Simulation summary

| crystal | space group | system | observed | functional | result |
|---|---|---|---|---|---|
| calcium aluminum tantalum oxide (Ca₂AlTaO₆) | I4/m | at 16 GPa | - | RPBE | computed direct band gap 4.408 eV |
| MoSeTe | P63mc | - | - | DFT (LDA) | electron effective mass m* 0.48 m_e |
| bismuth ruthenium oxide (BiRuO₃) | R3c | - | - | DFT (PBEsol) | cell parameter a 5.735 Å; c 12.41 Å; D_calc 10.09 g/cm3; mean nearest-neighbour distance 2.098 Å |
| alpha-CoSO₄ | - | - | ordered moment = 3.3 μB (α, for Co, 4.2 K) | DFT (r2SCAN) | highest spin magnetic moment among all atomic sites 2.574 Bohr magnetons |